Relaxed structures from a DFT study of Si on As's site at the As core of the 90° Shockley partial in AlAs (F-43m)

They can include metastable forms and reference structures, such as a clean host or a free molecule. Learned potentials proposed many of the starting structures, and made any amorphous part.

The defect in the dipole's cell (Al288As287Si, net moment 1 μB), relaxed in r2SCAN:
576
Lattice="19.6482 -19.728 0.0167 22.0094 19.728 -0.0284 0 0 16.0645" pbc="T T T"
Al 22.731 -16.021 0.011
Al 18.002 -12.738 0.009
As 10.99 -10.268 0.022
As 17.977 -10.272 0.007
Al 20.3 -9.451 0.005
As 20.341 -6.988 0.005
As 27.232 -7.001 0.003
Al 22.661 -6.16 0.002
Al 29.542 -6.204 0.024
Al 8.612 -6.132 0.016
As 29.626 -3.75 0.019
As 36.268 -3.788 -0.004
As 8.521 -3.672 0.017
As 22.793 -3.696 -0.001
Al 3.815 -2.866 0.008
Al 18.212 -2.873 0.001
As 18.573 -0.428 -0.003
Al 1.107 0.418 0.006
Al 7.932 0.419 0.049
As 35.466 2.817 0.006
As 21.196 2.876 -0.005
Al 23.529 3.713 -0.006
Al 16.688 3.758 -0.002
As 30.65 6.121 0.036
As 16.752 6.197 0.006
As 23.637 6.173 -0.001
Al 19.051 7.004 0
Al 25.969 6.987 0.005
Al 32.989 6.967 0.003
As 12.156 9.426 -0.009
As 19.067 9.454 0.006
As 26.001 9.453 0
Al 14.459 10.223 0.029
Al 21.367 10.284 -0.004
Al 28.328 10.278 0.011
As 21.324 12.744 -0.008
As 28.3 12.746 -0.006
Al 16.714 13.496 -0.002
Al 23.63 13.568 -0.012
As 23.514 16.028 -0.025
Al 18.875 16.833 -0.024
As 3.453 -0.416 0.061
Al 30.649 3.634 0.092
As 14.429 12.663 0.074
Al 31.94 -2.944 0.226
Al 13.987 0.622 0.23
Si 32.515 -0.609 0.771
Al 11.632 0.617 1.392
As 34.751 -0.604 1.767
As 12.256 -3.583 1.865
Al 24.376 0.426 1.935
As 10.969 2.942 1.924
As 16.975 -16.848 2.009
Al 19.285 -16.018 2.015
As 19.173 -13.559 2.014
As 26.065 -13.523 1.992
Al 14.474 -12.767 2.018
Al 21.482 -12.736 2.013
As 14.476 -10.281 2.013
As 21.451 -10.277 2.01
As 28.337 -10.274 1.998
Al 16.812 -9.452 2.016
Al 30.653 -9.517 2.01
Al 9.829 -9.406 2.033
Al 23.758 -9.447 2.01
As 30.645 -7.089 2.016
As 16.857 -6.98 2.02
As 23.79 -6.991 2.009
As 9.842 -6.911 2.022
Al 19.195 -6.163 2.014
Al 26.1 -6.181 2.005
Al 12.191 -6.072 1.955
As 5.032 -3.672 2.025
As 19.331 -3.699 2.019
As 26.199 -3.721 2.001
Al 35.14 -3.017 2.023
Al 21.673 -2.861 2.004
Al 28.509 -2.924 2.004
Al 14.696 -2.828 1.987
As 28.838 -0.468 1.956
As 22.019 -0.411 1.987
Al 17.53 0.418 2.027
Al 39.32 0.424 1.966
As 4.228 2.872 1.998
As 17.765 2.873 2.007
As 24.696 2.877 1.992
Al 34.181 3.572 2.016
Al 20.073 3.707 2.007
Al 27.068 3.677 2.001
Al 6.486 3.761 1.963
Al 13.236 3.806 1.977
As 27.143 6.15 2.008
As 34.149 6.078 2.001
As 13.297 6.236 2.007
As 20.178 6.165 2.009
Al 8.712 7.018 1.959
Al 15.607 6.992 2.015
Al 22.49 7 2.008
Al 29.489 6.961 2.049
As 15.614 9.432 2.032
As 29.514 9.45 2.021
As 22.522 9.462 2.007
Al 17.908 10.258 2.014
Al 24.84 10.289 2.007
As 17.866 12.709 2.014
As 24.811 12.755 1.999
Al 20.155 13.551 2.001
Al 27.131 13.59 2.004
As 20.037 16.009 1.985
Al 22.323 16.849 1.981
As 22.001 19.305 1.98
Al 32.937 -6.3 2.126
Al 7.356 -2.803 2.058
As 15.239 -0.422 2.065
Al 4.64 0.428 2.052
As 7.025 -0.351 2.176
As 31.755 2.789 2.153
As 32.892 -3.88 2.257
Al 31.113 0.374 2.445
As 11.795 -0.397 3.705
Al 35.743 0.394 3.847
Al 11.192 -2.777 3.933
As 38.132 -0.422 3.928
Al 27.698 0.414 3.904
As 20.443 -16.852 4.021
Al 22.74 -16.02 4.024
As 15.677 -13.57 4.02
As 22.629 -13.565 4.021
Al 18.001 -12.743 4.02
Al 24.926 -12.737 4.015
As 10.992 -10.278 4.034
As 17.98 -10.279 4.019
As 24.886 -10.288 4.016
Al 20.301 -9.457 4.018
Al 27.189 -9.489 4.009
Al 13.316 -9.408 4.014
As 27.187 -7.051 4.015
As 20.344 -6.995 4.018
As 13.338 -6.915 3.995
Al 29.503 -6.329 4.02
Al 22.66 -6.163 4.015
Al 15.698 -6.128 4.026
Al 8.684 -6.02 4.033
As 29.49 -3.913 4.004
As 36.285 -3.773 4.044
As 15.801 -3.658 4.036
As 22.787 -3.703 4.011
As 8.713 -3.5 4.036
Al 3.793 -2.875 4.023
Al 18.187 -2.857 4.022
Al 25.108 -2.878 4.004
As 3.455 -0.421 4.018
As 25.392 -0.422 3.983
Al 1.127 0.423 3.998
Al 20.914 0.423 4.022
As 28.212 2.841 4.035
As 35.452 2.846 4
As 14.326 2.873 3.968
As 21.207 2.875 4.011
As 7.57 3.015 3.997
Al 16.627 3.694 4.008
Al 23.541 3.709 4.003
Al 37.787 3.693 3.982
Al 9.867 3.799 3.954
As 16.724 6.149 4.021
As 9.859 6.238 3.962
As 23.649 6.174 4.01
Al 12.157 7.024 4.009
Al 19.028 6.976 4.015
Al 25.981 6.999 4.013
Al 32.99 6.955 4.014
As 19.055 9.431 4.018
As 12.151 9.456 4.018
As 26.023 9.474 4.011
Al 14.468 10.209 4.049
Al 21.356 10.271 4.014
Al 28.354 10.318 4.02
As 21.316 12.731 4.008
As 28.359 12.807 4.007
Al 16.721 13.504 4.032
Al 23.621 13.559 4.004
As 23.5 16.017 3.991
Al 18.879 16.853 3.986
As 18.564 -0.413 4.072
Al 14.091 0.408 4.05
Al 30.625 3.628 4.142
As 30.645 6.115 4.084
As 14.451 12.639 4.092
Al 31.707 -3.035 4.248
Al 8.035 0.62 4.251
As 31.17 -0.62 4.799
Al 10.38 0.616 5.406
As 28.867 -0.617 5.79
As 34.813 -0.478 5.912
Al 39.309 0.42 5.934
As 10.979 2.946 5.941
As 16.959 -16.853 6.022
Al 19.276 -16.025 6.028
As 19.165 -13.565 6.031
As 26.065 -13.521 6.036
Al 14.511 -12.729 6.028
Al 21.477 -12.743 6.03
As 14.491 -10.255 6.018
As 21.444 -10.284 6.029
As 28.34 -10.271 6.018
Al 23.75 -9.457 6.022
Al 30.65 -9.495 6.043
Al 9.829 -9.41 6.041
Al 16.825 -9.443 6.026
As 16.868 -6.979 6.021
As 23.775 -7.004 6.025
As 9.841 -6.915 6.038
Al 19.204 -6.163 6.024
Al 26.086 -6.212 6.024
Al 12.189 -6.072 6.023
As 26.157 -3.762 6.023
As 5.011 -3.699 6.022
As 19.338 -3.703 6.021
As 12.249 -3.579 6.024
Al 28.469 -3.036 6.003
Al 21.678 -2.866 6.021
Al 35.125 -2.943 6.031
Al 7.327 -2.823 6.028
As 22.024 -0.417 6.028
Al 24.347 0.44 6.007
As 4.221 2.88 6.022
As 17.744 2.865 6.02
As 24.677 2.888 6.02
Al 13.267 3.74 5.98
Al 20.063 3.696 6.016
Al 27.034 3.704 6.017
Al 34.277 3.686 6.041
Al 6.49 3.762 6.031
As 13.291 6.186 6.003
As 20.173 6.157 6.022
As 27.132 6.169 6.029
As 34.196 6.155 6.022
Al 8.716 7.015 5.982
Al 15.597 6.975 6.031
Al 22.487 6.99 6.017
As 22.519 9.452 6.02
As 29.509 9.466 6.036
Al 17.91 10.241 6.028
Al 24.837 10.277 6.019
As 17.878 12.689 6.027
As 24.802 12.74 6.011
Al 20.159 13.554 6.015
Al 27.121 13.57 6.009
As 20.042 16.015 5.996
Al 22.328 16.856 5.999
As 22.016 19.316 5.975
As 30.643 -7.06 6.051
Al 32.946 -6.292 6.106
Al 14.663 -2.805 6.064
As 6.782 -0.413 6.103
Al 4.494 0.424 6.056
Al 17.383 0.421 6.071
Al 29.475 6.986 6.065
As 15.612 9.418 6.054
As 32.906 -3.854 6.188
As 14.992 -0.356 6.184
As 31.944 2.83 6.167
Al 32.59 0.442 6.476
As 10.228 -0.412 7.71
Al 10.844 -2.803 7.942
Al 27.939 0.418 7.916
Al 35.96 0.392 7.878
As 20.437 -16.853 8.038
Al 22.733 -16.019 8.043
As 15.679 -13.56 8.041
As 22.634 -13.559 8.038
Al 18.004 -12.736 8.041
Al 24.921 -12.697 8.031
As 17.978 -10.27 8.039
As 24.899 -10.249 8.032
Al 20.301 -9.45 8.037
Al 27.21 -9.451 8.026
Al 13.324 -9.434 8.032
As 13.367 -6.957 8.01
As 20.341 -6.987 8.038
As 27.231 -6.998 8.035
Al 15.717 -6.153 8.033
Al 22.661 -6.16 8.035
Al 8.612 -6.132 8.049
As 36.277 -3.796 8.022
As 8.522 -3.671 8.049
As 15.849 -3.694 8.03
As 22.792 -3.696 8.033
Al 3.817 -2.865 8.041
Al 18.212 -2.873 8.034
Al 25.118 -2.863 8.025
As 18.571 -0.429 8.03
As 25.551 -0.416 7.957
As 38.27 -0.434 7.972
Al 1.112 0.42 8.04
Al 20.894 0.425 8.019
As 35.474 2.829 8.038
As 7.629 2.886 8.013
As 21.194 2.876 8.028
As 28.242 2.86 8.004
As 14.393 3.018 8.017
Al 23.527 3.715 8.026
Al 37.798 3.704 8.015
Al 9.881 3.78 7.955
Al 16.688 3.756 8.03
As 9.855 6.218 7.985
As 16.753 6.195 8.039
As 23.635 6.174 8.031
Al 12.162 6.992 8.012
Al 19.052 7.003 8.033
Al 25.967 6.989 8.037
Al 32.989 6.965 8.033
As 12.156 9.427 8.022
As 19.068 9.453 8.038
As 26 9.454 8.033
Al 21.369 10.283 8.029
Al 28.327 10.281 8.043
As 21.326 12.742 8.024
As 28.3 12.748 8.026
Al 16.721 13.486 8.028
Al 23.632 13.567 8.02
As 23.517 16.027 8.008
Al 18.883 16.829 8.008
As 10.989 -10.27 8.053
Al 29.543 -6.211 8.054
As 29.607 -3.745 8.05
As 3.457 -0.415 8.094
Al 7.933 0.42 8.081
Al 30.64 3.628 8.126
As 30.651 6.115 8.068
Al 14.459 10.223 8.06
As 14.43 12.667 8.105
Al 31.927 -3.017 8.258
Al 13.988 0.622 8.262
As 32.481 -0.609 8.774
Al 11.632 0.617 9.425
As 34.783 -0.617 9.78
As 12.256 -3.583 9.897
As 16.979 -16.844 10.043
Al 19.29 -16.015 10.047
As 19.174 -13.557 10.046
As 26.066 -13.521 10.024
Al 21.484 -12.735 10.045
As 14.475 -10.281 10.046
As 21.452 -10.276 10.043
As 28.338 -10.272 10.03
Al 16.812 -9.452 10.049
Al 30.654 -9.517 10.043
Al 23.759 -9.446 10.043
As 30.644 -7.086 10.049
As 23.791 -6.989 10.041
Al 19.195 -6.163 10.047
Al 26.102 -6.181 10.04
Al 12.191 -6.072 9.988
As 26.199 -3.72 10.034
Al 21.673 -2.861 10.038
Al 14.695 -2.829 10.02
As 28.851 -0.472 9.976
As 22.018 -0.41 10.021
Al 24.372 0.429 9.97
Al 39.325 0.43 9.998
As 4.229 2.872 10.031
As 10.969 2.942 9.956
As 17.764 2.872 10.04
As 24.694 2.879 10.024
Al 20.072 3.708 10.04
Al 27.065 3.68 10.036
Al 6.487 3.762 9.996
Al 13.236 3.806 10.009
As 34.148 6.079 10.034
As 13.297 6.236 10.038
As 20.178 6.165 10.042
As 27.141 6.151 10.04
Al 8.713 7.019 9.991
Al 15.608 6.991 10.046
Al 22.489 7.001 10.041
As 22.522 9.462 10.04
Al 17.91 10.256 10.047
Al 24.84 10.289 10.04
As 17.869 12.708 10.047
As 24.811 12.755 10.033
Al 20.158 13.549 10.033
Al 27.131 13.591 10.036
As 20.04 16.007 10.018
Al 22.326 16.849 10.014
As 22.002 19.305 10.012
Al 14.476 -12.766 10.051
Al 9.829 -9.407 10.065
As 16.857 -6.98 10.053
As 9.842 -6.911 10.054
As 5.033 -3.671 10.058
As 19.331 -3.699 10.052
Al 35.15 -3.05 10.05
Al 28.509 -2.931 10.052
Al 7.357 -2.803 10.09
As 15.238 -0.422 10.098
Al 4.643 0.428 10.085
Al 17.529 0.417 10.061
Al 34.196 3.578 10.051
Al 29.487 6.963 10.079
As 15.615 9.431 10.062
As 29.514 9.451 10.051
Al 32.937 -6.302 10.156
As 7.027 -0.35 10.209
As 31.763 2.781 10.182
As 32.889 -3.868 10.299
Al 31.086 0.404 10.521
As 11.795 -0.397 11.738
As 38.125 -0.424 11.947
Al 27.711 0.412 11.939
Al 35.738 0.407 11.929
Al 24.926 -12.737 12.047
As 24.886 -10.287 12.048
Al 27.189 -9.488 12.042
Al 13.316 -9.408 12.047
As 27.189 -7.05 12.048
As 20.345 -6.994 12.05
As 13.338 -6.915 12.027
Al 22.662 -6.162 12.048
As 29.498 -3.913 12.044
As 22.789 -3.702 12.044
Al 25.111 -2.877 12.04
Al 11.192 -2.777 11.965
As 3.456 -0.421 12.05
As 25.402 -0.42 12.01
Al 1.129 0.424 12.03
As 14.326 2.873 12
As 21.207 2.876 12.044
As 35.452 2.854 12.039
As 7.571 3.015 12.029
Al 16.627 3.695 12.041
Al 23.54 3.711 12.037
Al 37.791 3.696 12.017
Al 9.867 3.799 11.987
As 9.859 6.238 11.994
As 23.649 6.175 12.043
Al 12.157 7.024 12.041
Al 19.028 6.977 12.048
Al 25.981 7 12.046
As 12.151 9.456 12.05
As 26.023 9.474 12.044
Al 21.356 10.271 12.047
As 21.316 12.73 12.041
As 28.36 12.807 12.039
Al 23.621 13.558 12.037
As 23.5 16.017 12.024
Al 18.878 16.85 12.017
As 20.444 -16.851 12.054
Al 22.741 -16.019 12.057
As 15.677 -13.568 12.054
As 22.63 -13.565 12.053
Al 18.002 -12.742 12.053
As 10.992 -10.277 12.066
As 17.98 -10.278 12.052
Al 20.302 -9.456 12.051
Al 29.506 -6.331 12.058
Al 15.698 -6.128 12.058
Al 8.684 -6.02 12.066
As 36.283 -3.773 12.082
As 15.801 -3.657 12.068
As 8.713 -3.5 12.069
Al 3.794 -2.875 12.056
Al 18.186 -2.857 12.055
As 18.563 -0.412 12.105
Al 14.091 0.409 12.083
Al 20.912 0.423 12.056
As 28.216 2.841 12.064
As 16.723 6.15 12.053
As 30.645 6.117 12.108
Al 32.991 6.956 12.051
As 19.055 9.432 12.051
Al 14.467 10.209 12.077
Al 28.354 10.318 12.052
As 14.451 12.638 12.119
Al 16.721 13.502 12.064
Al 30.629 3.634 12.182
Al 31.712 -3.034 12.313
Al 8.035 0.621 12.284
As 31.211 -0.609 12.846
Al 10.38 0.616 13.439
As 28.889 -0.62 13.815
As 34.792 -0.483 13.954
Al 24.353 0.439 14.037
Al 39.302 0.418 13.968
As 10.979 2.946 13.973
Al 13.267 3.741 14.012
Al 20.063 3.697 14.049
As 13.291 6.186 14.036
Al 8.715 7.014 14.015
As 24.802 12.74 14.044
Al 20.156 13.555 14.047
Al 27.121 13.569 14.042
As 20.038 16.016 14.03
Al 22.325 16.857 14.03
As 22.011 19.316 14.002
As 16.957 -16.854 14.055
Al 19.275 -16.026 14.061
As 19.165 -13.566 14.064
As 26.064 -13.522 14.069
Al 14.51 -12.728 14.063
Al 21.476 -12.744 14.063
As 14.492 -10.254 14.051
As 21.444 -10.284 14.061
As 28.338 -10.274 14.051
Al 23.75 -9.457 14.055
Al 30.648 -9.498 14.077
Al 9.83 -9.41 14.074
Al 16.825 -9.443 14.059
As 30.641 -7.066 14.087
As 16.869 -6.978 14.053
As 23.776 -7.003 14.058
As 9.842 -6.914 14.07
Al 32.945 -6.299 14.138
Al 19.204 -6.162 14.057
Al 26.088 -6.21 14.059
Al 12.189 -6.071 14.055
As 26.164 -3.759 14.055
As 5.011 -3.7 14.055
As 19.339 -3.703 14.053
As 12.249 -3.579 14.056
Al 28.479 -3.04 14.051
Al 21.679 -2.866 14.053
Al 35.11 -2.938 14.069
Al 7.326 -2.823 14.06
Al 14.663 -2.805 14.096
As 6.782 -0.414 14.135
As 22.028 -0.417 14.058
Al 4.493 0.424 14.088
Al 17.383 0.421 14.104
As 4.221 2.88 14.054
As 17.744 2.866 14.052
As 24.68 2.888 14.051
Al 27.038 3.701 14.053
Al 34.265 3.686 14.082
Al 6.489 3.761 14.064
As 20.173 6.158 14.055
As 27.134 6.167 14.06
As 34.196 6.157 14.057
Al 15.596 6.977 14.062
Al 22.487 6.99 14.051
Al 29.477 6.985 14.096
As 15.61 9.42 14.084
As 22.519 9.453 14.053
As 29.51 9.465 14.066
Al 17.908 10.243 14.06
Al 24.837 10.277 14.051
As 17.875 12.692 14.062
As 32.904 -3.876 14.232
As 14.992 -0.355 14.217
As 31.934 2.84 14.187
Al 32.571 0.452 14.61
As 10.227 -0.413 15.743
Al 35.942 0.366 15.938
As 13.367 -6.956 16.042
Al 10.844 -2.803 15.974
As 25.557 -0.417 15.985
As 38.267 -0.433 16
Al 20.897 0.424 16.049
Al 27.952 0.415 15.953
As 7.629 2.885 16.046
As 28.248 2.859 16.036
As 14.393 3.019 16.05
Al 37.784 3.697 16.048
Al 9.88 3.779 15.988
As 9.855 6.217 16.017
Al 12.161 6.991 16.045
As 20.435 -16.854 16.07
As 15.677 -13.563 16.073
As 22.632 -13.56 16.071
Al 24.92 -12.699 16.064
As 24.898 -10.251 16.065
Al 27.208 -9.451 16.059
Al 13.324 -9.433 16.064
Al 15.718 -6.153 16.065
As 15.85 -3.693 16.062
Al 25.119 -2.863 16.057
